Calculated properties

Task: estimate the SevenNet-l3i5 (machine-learned potential) result for Nb8Ta3W [C2/m].
Answer: G_VRH 21.52 GPa, Hill-averaged Young's modulus 62.24 GPa, maximum phonon frequency at Γ (simulation cell) 208.7 cm^-1, alloy formation enthalpy from the I4/mmm parent compounds Nb2W and Nb2Ta 7.457 meV atom⁻¹, Hill-averaged Poisson ratio 0.446 and longitudinal wave velocity of the polycrystalline aggregate 4.449 km/s